Calculated properties

r2SCAN+rVV10 run on AgLaSe2SrTe in Cmcm, #63 finished: electron effective mass m_n* (density of states) = 1.4 m0, N_C (300 K) = 4e+19 cm^-3, splitting between the lowest and second-lowest conduction bands = 0.12 eV, m_h* = 0.68 m0, density-of-states mass m_d* for holes = 1.6 m0, hole effective density of states (Nv) at 300 K = 5.1e+19 cm^-3
r2SCAN run on BaHgO2 in P6322 finished: electron effective mass m_n* (density of states) = 0.60 m0, N_C (300 K) = 1.2e+19 cm^-3, splitting between the lowest and second-lowest conduction bands = 0.26 eV, m_h* = 2.5 m0, density-of-states mass m_d* for holes = 4.4 m0, hole effective density of states (Nv) at 300 K = 2.4e+20 cm^-3
r2SCAN run on BaLa2ZnO5 in I4/mcm finished: electron effective mass m_n* (density of states) = 1.1 m0, N_C (300 K) = 2.8e+19 cm^-3, splitting between the lowest and second-lowest conduction bands = 0.93 eV, m_h* = 1.5 m0, density-of-states mass m_d* for holes = 2.4 m0, hole effective density of states (Nv) at 300 K = 9.6e+19 cm^-3
r2SCAN+rVV10 run on CsSSeY in P63mc, #186 finished: electron effective mass m_n* (density of states) = 1.2 m0, N_C (300 K) = 3.3e+19 cm^-3, splitting between the lowest and second-lowest conduction bands = 0.29 eV, m_h* = 1.1 m0, density-of-states mass m_d* for holes = 3.4 m0, hole effective density of states (Nv) at 300 K = 1.6e+20 cm^-3
r2SCAN+rVV10 run on I2NaTl in R-3m, #166 finished: electron effective mass m_n* (density of states) = 1.2 m0, N_C (300 K) = 3.3e+19 cm^-3, splitting between the lowest and second-lowest conduction bands = 1.34 eV, m_h* = 0.65 m0, density-of-states mass m_d* for holes = 0.73 m0, hole effective density of states (Nv) at 300 K = 1.6e+19 cm^-3
r2SCAN run on Ac2LiO4Rb in Cmcm, #63 finished: electron effective mass m_n* (density of states) = 0.46 m0, N_C (300 K) = 7.8e+18 cm^-3, splitting between the lowest and second-lowest conduction bands = 0.37 eV, m_h* = 3.0 m0, density-of-states mass m_d* for holes = 6.2 m0, hole effective density of states (Nv) at 300 K = 3.9e+20 cm^-3
r2SCAN+U run on CeO6Rb3Y2 in C2/m, #12 finished: electron effective mass m_n* (density of states) = 0.85 m0, N_C (300 K) = 2e+19 cm^-3, separation between the lowest conduction band and the next one of the same spin = 0.81 eV, energy distance to the bottom of the conduction band of opposite spin = 0.06 eV, density-of-states mass m_d* for holes = 23 m0, hole effective density of states (Nv) at 300 K = 2.8e+21 cm^-3
r2SCAN+U run on Cd6NiO8 in Fm-3m finished: electron effective mass m_n* (density of states) = 0.23 m0, N_C (300 K) = 2.7e+18 cm^-3, splitting between the lowest and second-lowest conduction bands = 0.91 eV, m_h* = 1.1 m0, density-of-states mass m_d* for holes = 3.3 m0, hole effective density of states (Nv) at 300 K = 1.5e+20 cm^-3
r2SCAN+rVV10 run on Cs2La2PaSe6 in C2/m, #12 finished: electron effective mass m_n* (density of states) = 5.3 m0, N_C (300 K) = 3.1e+20 cm^-3, separation between the lowest conduction band and the next one of the same spin = 0.00 eV, energy distance to the bottom of the conduction band of opposite spin = 0.08 eV, density-of-states mass m_d* for holes = 13 m0, hole effective density of states (Nv) at 300 K = 1.2e+21 cm^-3
r2SCAN run on CuMnS4Tl2 in Fddd, #70 finished: electron effective mass m_n* (density of states) = 2.1 m0, N_C (300 K) = 7.8e+19 cm^-3, separation between the lowest conduction band and the next one of the same spin = 0.13 eV, m_h* = 0.80 m0, density-of-states mass m_d* for holes = 2.9 m0, hole effective density of states (Nv) at 300 K = 1.3e+20 cm^-3
r2SCAN+U run on Mn2O5Si in Pnnm, #58 finished: electron effective mass m_n* (density of states) = 15 m0, N_C (300 K) = 1.4e+21 cm^-3, separation between the lowest conduction band and the next one of the same spin = 0.00 eV, m_h* = 2.7 m0, density-of-states mass m_d* for holes = 2.5 m0, hole effective density of states (Nv) at 300 K = 9.8e+19 cm^-3
r2SCAN+rVV10 run on BaBr8CeNa2 in P2/m, #10 finished: electron effective mass m_n* (density of states) = 31 m0, N_C (300 K) = 4.4e+21 cm^-3, splitting between the lowest and second-lowest conduction bands = 0.11 eV, m_h* = 1.5 m0, density-of-states mass m_d* for holes = 3.9 m0, hole effective density of states (Nv) at 300 K = 1.9e+20 cm^-3